PBE+D3 run on AlB3N4, atomically thin sheet (remark: doubtful: the cell and its end members may not have kept one structure) finished: mixing energy relative to isostructural BN and AlN sheets = 262.8 meV per atom
PBE+D3(BJ) run on hexagonal RbLiO (P6_3/mmc) finished: calculated electronic band gap = 2.75 eV
rev-vdW-DF2 run on rhombohedral MnSnCl6 (R3) (remark: doubtful) finished: hole conductivity effective mass (directional harmonic mean) = 6.589 mₑ
hybrid DFT (HSE06) run on trigonal Ge2Sc2Te5 (P-3m1), neutral Te vacancy (V_{Te}) (next to 6 Ge), 36-atom cell finished: calculated largest eigenvalue gap in the neighborhood of the Fermi level = 0.526 eV, calculated electronic gap between occupied and empty levels = 0.526 eV